Computed values

We ran LAK on CaSiO₂S in P4mm, No. 99 and found that its cell volume per atom is 13.5 Å³/atom.
When CoSi₂Al₆ in P-62m, No. 189 (keeping the CoGa₂Al₆ lattice) is calculated with DFT-r2SCAN, the mean nearest-neighbor separation is 2.514 angstrom and the Si-site bond length averaged over the 9 nearest neighbours is 2.712 angstrom.
We ran PET-MAD-S 1.6 (machine-learned potential) on Na2NiZnO4 in P2/m (-1.2% uniaxial strain along [100]) (remark: without LO-TO splitting) and found that its highest phonon wavenumber at q = 0 (without LO–TO splitting) is 568 cm⁻¹.
We ran PET-OMat-S (machine-learned potential) on HgGa₄Sb₄Te in R3m, No. 160 (under uniaxial strain of -1% in the [11-20] direction) and found that its ΔE vs. the undeformed cell is 0.657 meV atom⁻¹ and its uniaxial stress (+ tensile, − compressive) is -0.662 GPa.